compound, space group, case, expt., functional, remark, result
Cs3AgBr4, Pm-3m, -, -, r2SCAN, doubtful, hole mass (harmonic mean over directions) 1.476 m_e
GaInS2, Pmn21, -, -, LDA, -, energy of formation -0.64 eV/atom
HfS10Sn4, C2/m, -, -, r²SCAN+rVV10, -, lowest optical phonon at the zone centre (negative if imaginary) 37.88 cm⁻¹
Sn3O4 (tritin tetroxide), P21/c, -, -, r²SCAN+rVV10, -, mean distance from Sn to its 3 nearest neighbours 2.084 Å
Be (beryllium), P63/mmc, +3.6% shear strain between [0001] and [11-20], -, revTPSS, -, "density of states within about 0.2 eV of the Fermi level 0.069 states/eV per atom; Drude plasma energy (mean over directions) 5.817 eV; resistivity times mean free path, ρλ (mean over directions) 18.62 10⁻¹⁶ Ω m²; energy relative to the unstrained cell 5.561 meV/atom; shear stress 6.263 GPa"
Li9Bi2Sb, Immm, -, -, PBEsol, doubtful, static permittivity 23.5
CIN, R3m, at 1 GPa, -, HSE12, -, calculated smallest direct gap 6.122 eV
H6Mg2Sr, P-31m, -, -, HISS, -, calculated band gap 4.47 eV
Nb (niobium), -, +2% biaxial strain in the (001) plane, -, r2SCAN, -, "resistivity times mean free path, ρλ (in the basal plane) 4.129 10⁻¹⁶ Ω m²; resistivity times mean free path, ρλ (along c) 3.866 10⁻¹⁶ Ω m²; energy relative to the unstrained cell 9.502 meV/atom; mean in-plane stress, positive in tension 3.656 GPa"
Ag2CdS4Sn, I-4, -, Ag2CdS4Sn (phase not stated): formation enthalpy = -383.3 kJ/mol (298 K), RPA@r²SCAN, -, energy of formation -0.51 eV/atom
Al3GdLa2Te6, P1, -, -, MACE-MPA-0 (machine-learned potential), -, volume 29.0 Å³/atom
CaNiP2Pd, F222, -, -, HSE06, -, calculated band gap 0.00 eV